DFT results

According to r²SCAN, Pa5Si3 in P63/mcm has a maximum on-site magnetic moment of 0.44 μ_B, a saturation magnetization of 0.16 T, a Fermi-level spin polarization magnitude of 13 % and a magnetic energy difference ΔE = E_other − EFM (lowest-energy other order) of 5 meV per magnetic atom.
At the r²SCAN level, RhPb2 in I4/mmm shows a maximum on-site magnetic moment of 0.40 μ_B, a saturation magnetization of 0.07 T, a Fermi-level spin polarization magnitude of 6 % and a magnetic energy difference ΔE = E_other − EFM (lowest-energy other order) of 6 meV per magnetic atom.
According to r²SCAN, Li8Ba in P-3m1 has a maximum on-site magnetic moment of 0.14 μ_B, a saturation magnetization of 0.03 T, a Fermi-level spin polarization magnitude of 17 % and a magnetic energy difference ΔE = E_other − EFM (lowest-energy other order) of 18 meV per magnetic atom.
According to r²SCAN, Ca2MnAs2 in Cmc2_1 has a maximum on-site magnetic moment of 4.04 μ_B, a saturation magnetization of 0.00 T and a magnetic energy difference ΔE = E_other − EFM (lowest-energy other order) of -113 meV per magnetic atom.
According to r2SCAN+U, cobaltic fluoride in C2/c has a maximum on-site magnetic moment of 3.11 μ_B, a saturation magnetization of 0.00 T and a magnetic energy difference ΔE = E_other − EFM (lowest-energy other order) of -130 meV per magnetic atom. Experiment gives CoF3 (R-3c) an ordered moment of 4.4 μB (for Co, 4.2 K).
According to r2SCAN+rVV10, Y2Co2I in P63/mmc has a maximum on-site magnetic moment of 1.68 μ_B, a saturation magnetization of 0.00 T, a Fermi-level spin polarization magnitude of 0.0 % and a magnetic energy difference ΔE = E_other − EFM (lowest-energy other order) of -5 meV per magnetic atom.
At the r²SCAN level, Ti2VIr2B2 in Cmmm shows a maximum on-site magnetic moment of 1.04 μ_B, a saturation magnetization of 0.00 T, a Fermi-level spin polarization magnitude of 0.0 % and a magnetic energy difference ΔE = E_other − EFM (lowest-energy other order) of -15 meV per magnetic atom.
At the r²SCAN level, YGa in Cmcm shows a maximum on-site magnetic moment of 0.10 μ_B, a saturation magnetization of 0.06 T, a Fermi-level spin polarization magnitude of 42 % and a magnetic energy difference ΔE = E_other − EFM (lowest-energy other order) of 11 meV per magnetic atom.
According to r²SCAN, ThRuBi in F-43m has a maximum on-site magnetic moment of 0.34 μ_B, a saturation magnetization of 0.11 T, a Fermi-level spin polarization magnitude of 49 % and a magnetic energy difference ΔE = E_other − EFM (lowest-energy other order) of 11 meV per magnetic atom.
At the r²SCAN level, Y3Pd in Pnma shows a maximum on-site magnetic moment of 0.07 μ_B, a saturation magnetization of 0.07 T and a Fermi-level spin polarization magnitude of 7 %.
At the r²SCAN level, Li4Mn2CuAs3 in P6_3/mmc shows a maximum on-site magnetic moment of 4.05 μ_B, a saturation magnetization of 0.00 T and a magnetic energy difference ΔE = E_other − EFM (lowest-energy other order) of -326 meV per magnetic atom.
At the r2SCAN+rVV10 level, cesium trichlorochromate(II) in Pm-3m shows a maximum on-site magnetic moment of 3.55 μ_B, a saturation magnetization of 0.37 T, a Fermi-level spin polarization magnitude of 100 % and a magnetic energy difference ΔE = E_other − EFM (lowest-energy other order) of 33.6 meV per magnetic atom. In the lab, CsCrCl3 (phase not stated) shows an ordered moment of 3.2 μB (for Cr, neutron diffraction).
At the r²SCAN level, Tb2MnN3 in Immm (remark: 4f moments left out) shows a maximum on-site magnetic moment of 2.75 μ_B, a saturation magnetization of 0.00 T and a magnetic energy difference ΔE = E_other − EFM (lowest-energy other order) of -220 meV per magnetic atom.
At the r²SCAN level, A15 Zr3Sn in Pm-3n shows a maximum on-site magnetic moment of 0.16 μ_B, a saturation magnetization of 0.12 T, a Fermi-level spin polarization magnitude of 16 % and a magnetic energy difference ΔE = E_other − EFM (lowest-energy other order) of 6.1 meV per magnetic atom.
At the r2SCAN+rVV10 level, CaNi2B2 in I4/mmm (remark: the magnetic order is undecided) shows a maximum on-site magnetic moment of 0.19 μ_B, a saturation magnetization of 0.08 T, a Fermi-level spin polarization magnitude of 16 % and a magnetic energy difference ΔE = E_other − EFM (lowest-energy other order) of 0.0 meV per magnetic atom.
According to r2SCAN+U, Li9Cr2F15 in Cm (remark: the magnetic order is undecided) has a maximum on-site magnetic moment of 2.40 μ_B, a saturation magnetization of 0.29 T and a magnetic energy difference ΔE = E_other − EFM (lowest-energy other order) of 0.0 meV per magnetic atom.
At the r²SCAN level, Ba2GaSn in Amm2 shows a maximum on-site magnetic moment of 0.12 μ_B, a saturation magnetization of 0.05 T, a Fermi-level spin polarization magnitude of 39 % and a magnetic energy difference ΔE = E_other − EFM (lowest-energy other order) of 13 meV per magnetic atom.
According to r²SCAN, Ti2NbIn in P4/mmm (remark: the magnetic order is undecided) has a maximum on-site magnetic moment of 0.29 μ_B, a saturation magnetization of 0.00 T, a Fermi-level spin polarization magnitude of 0.0 % and a magnetic energy difference ΔE = E_other − EFM (lowest-energy other order) of -1 meV per magnetic atom.
At the r2SCAN+rVV10 level, AuCrS2 in R-3m shows a maximum on-site magnetic moment of 2.72 μ_B, a saturation magnetization of 0.00 T and a magnetic energy difference ΔE = E_other − EFM (lowest-energy other order) of -6 meV per magnetic atom.
At the r2SCAN+rVV10 level, SrCa4 in P63/mmc shows a maximum on-site magnetic moment of 0.10 μ_B, a saturation magnetization of 0.03 T, a Fermi-level spin polarization magnitude of 32 % and a magnetic energy difference ΔE = E_other − EFM (lowest-energy other order) of 13 meV per magnetic atom.
According to r²SCAN, Ag2CoO2 in P-3m1 has a maximum on-site magnetic moment of 0.12 μ_B, a saturation magnetization of 0.03 T, a Fermi-level spin polarization magnitude of 65 % and a magnetic energy difference ΔE = E_other − EFM (lowest-energy other order) of 4 meV per magnetic atom.
At the r2SCAN+rVV10 level, La2Th3Si3C in P6_3/mcm (remark: the magnetic order is undecided) shows a maximum on-site magnetic moment of 0.05 μ_B, a saturation magnetization of 0.03 T and a Fermi-level spin polarization magnitude of 2 %.
At the r²SCAN level, TiSiS in I4/mmm (remark: the magnetic order is undecided) shows a maximum on-site magnetic moment of 0.11 μ_B, a saturation magnetization of 0.03 T, a Fermi-level spin polarization magnitude of 31 % and a magnetic energy difference ΔE = E_other − EFM (lowest-energy other order) of 0.0 meV per magnetic atom.
According to r²SCAN, TiMnFeCo in F-43m has a maximum on-site magnetic moment of 3.07 μ_B, a saturation magnetization of 1.17 T, a Fermi-level spin polarization magnitude of 11 % and a magnetic energy difference ΔE = E_other − EFM (lowest-energy other order) of 43.2 meV per magnetic atom.